Simulation summary

| crystal | space group | functional | calculated band gap [eV] | measured |
|---|---|---|---|---|
| monoclinic Ba6N3Se | P21/m | HSE06 hybrid DFT | 0.00 | - |
| monoclinic TaRu3Ca2Ba6O18 | Cm | HSE06 hybrid DFT | 2.59 | - |
| tetragonal cesium rhodium fluoride (Cs3RhF7) | P4/mbm | HSE06 hybrid DFT | 2.14 | - |
| orthorhombic calcium silver germanide (CaAgGe) | Imm2 | r2SCAN meta-GGA | 0.00 | - |
| C12H20Ca2CuN6O22 | P-1 | HSE06 hybrid DFT | 3.94 | - |
| triclinic W2TiMnLi4O12 | P1 | HSE06 hybrid DFT | 2.97 | - |
| rhombohedral magnesium vanadium oxide (Mg3V2O8) | R-3m | HSE06 hybrid DFT | 4.98 | Mg3V2O8 (Cmce): optical gap = 3.85 eV (fundamental absorption boundary, optical absorption) |
| orthorhombic Hg4TeSe3 | Pmn21 | HSE06 hybrid DFT | 0.00 | - |
| tetragonal Rh2CoGa intermetallic | P4/mmm | HSE06 hybrid DFT | 0.00 | - |
| triclinic Ag3SeS | P-1 | HSE06 hybrid DFT | 0.00 | - |
| orthorhombic lanthanum silver indium selenide (La2AgInSe5) | Pnma | HSE06 hybrid DFT | 1.49 | - |
| orthorhombic Ag2GeSbSe4 | Pmn21 | r2SCAN+rVV10 | 0.00 | - |